Crystal; Space group; System; Functional; Static ε_r
SnSiO4; Cmmm, No. 65; +1% biaxial strain in the (001) plane; DFT-PBEsol; 13.1
Mg3ZnO4; Pm-3m; at 5 GPa; DFT (LDA); 11.4
K4GeCS6; Cm; on the lattice of Ag4GeCS6; DFT-PBE; 6.0
Rb2PdF6; Fm-3m, No. 225; -1% biaxial strain in the (001) plane; DFT-PBEsol; 5.6